At the DFT (PBEsol) level, InCu in P63/mmc shows a formation enthalpy of 0.04 eV per atom.
At the DFT (PBEsol) level, Cs₂CuAuI₆ in No. 139 shows a formation enthalpy of -0.90 eV per atom.
At the MS0 level, BaSrBiBr in No. 166 shows a formation enthalpy of -1.55 eV per atom.
According to MS0, Sc₄Co in No. 87 (remark: doubtful: it includes the strain energy of another functional's geometry) has a formation enthalpy of -0.13 eV per atom.
According to DFT (PBEsol), NaRbTeSe in P3m1 has a formation enthalpy of -0.70 eV per atom.
According to r2SCAN+rVV10, Cr₁₀MnCu in No. 12 (remark: doubtful) has a formation enthalpy of 0.22 eV per atom.
At the hybrid DFT (HSE06) level, In₄GeBi₂S in No. 121 shows a formation enthalpy of -0.13 eV per atom.
At the r2SCAN+D3(BJ) level, AuInSn in No. 216 (remark: doubtful: it includes the strain energy of another functional's geometry) shows a formation enthalpy of -0.19 eV per atom.
According to MS-PBEl, La2AgMg in Amm2 has a formation enthalpy of -0.14 eV per atom.
According to hybrid DFT (HSE06), Ba₄NiZn in No. 123 has a formation enthalpy of 0.02 eV per atom.
According to PET-OMat-S (machine-learned potential), Mg₆ZrSn in No. 38 has a formation enthalpy of -0.05 eV per atom.
According to DFT (PBEsol), ZrInSn in No. 63 has a formation enthalpy of -0.44 eV per atom.
At the rSCAN level, Sn4S3Te in C2/m (remark: doubtful: it includes the strain energy of another functional's geometry) shows a formation enthalpy of -0.35 eV per atom.
At the DFT (LDA) level, VTa2B2 in P4/mbm shows a formation enthalpy of -0.77 eV per atom.
According to PET-OMat-S (machine-learned potential), CuBiHfS₄ in No. 74 has a formation enthalpy of -0.83 eV per atom.
At the hybrid DFT (HSE06) level, B₂Al₂N₃As in No. 25 shows a formation enthalpy of -0.48 eV per atom.
At the PET-OMat-S (machine-learned potential) level, MgZrPdCu in F-43m shows a formation enthalpy of -0.43 eV per atom.
According to r2SCAN+D3(BJ)-ATM, CaAgAsO₄ in No. 63 has a formation enthalpy of -1.86 eV per atom.
At the DFT (r2SCAN) level, CuAgGaBO4 in I-4 shows a formation enthalpy of -1.47 eV per atom.
At the DFT (r2SCAN) level, GaAlS₃ in No. 161 shows a formation enthalpy of -0.93 eV per atom.
According to RPA@r2SCAN, MgB₂C₂ in No. 140 has a formation enthalpy of -0.09 eV per atom.
At the PET-OMat-S (machine-learned potential) level, Zn3Au4Sn in Im-3m shows a formation enthalpy of -0.09 eV per atom.
According to DFT (LDA), Ba3BrCl5 in Amm2 (remark: doubtful: it includes the strain energy of another functional's geometry) has a formation enthalpy of -2.72 eV per atom.
According to DFT (PBEsol), Cs₂Na₂OAt₂ in No. 139 has a formation enthalpy of -1.27 eV per atom.
According to DFT (PBEsol), PbHg4Te3Se2 in C2/m has a formation enthalpy of -0.13 eV per atom.
According to DFT (LDA), CaAl₂B₂O₇ in No. 155 (remark: doubtful: it includes the strain energy of another functional's geometry) has a formation enthalpy of -3.14 eV per atom.
According to hybrid DFT (HSE06), Fe₄Al₃ in No. 139 has a formation enthalpy of -0.17 eV per atom.
At the DFT (r2SCAN) level, YMgAl in No. 189 shows a formation enthalpy of -0.21 eV per atom.
According to WC, Cs2NaZnF6 in Fm-3m has a formation enthalpy of -2.38 eV per atom.
According to DFT (LDA), TiNiSn (titanium nickel tin) in No. 194 (remark: doubtful: it includes the strain energy of another functional's geometry) has a formation enthalpy of -0.46 eV per atom.
According to DFT (r2SCAN), Hf₆Se₅S in No. 189 has a formation enthalpy of -1.25 eV per atom.
At the DFT (r2SCAN) level, CdIn₂GeSbAs₃ in No. 8 shows a formation enthalpy of -0.22 eV per atom.